First-principles data

| Formula | Symmetry | Theory | Result |
|---|---|---|---|
| CuCr2(P2O7)2 | P21/c | r²SCAN+U | electron density of states mass 26 m_e; effective density of conduction states at 300 K 3.3e+21 per cm³; distance to the next conduction band of its spin 0.00 eV; hole mass 7.8 m_e; hole density of states mass 12 m_e; effective density of valence states at 300 K 9.9e+20 per cm³ |
| Pt6Cu5Al | Cmmm | r2SCAN meta-GGA | mean Bader basin volume (Pt) 17.9 Å³; mean Bader basin volume (Cu) 10.1 Å³; mean Bader basin volume (Al) 4.7 Å³ |
| C$_{12}$H$_{15}$BN$_2$ | P2$_1$/m | r²SCAN+rVV10 | density 1.24 g/cm³ |
| ZnRhSc$_4$ | F$\bar{4}$3m | r2SCAN meta-GGA | density 4.78 g/cm³ |